Within SCAN, ZnSnO3 in R3c (remark: doubtful: it includes the strain energy of another functional's geometry) is found to have a structural energy difference relative to the R32 form of -29.18 meV per atom.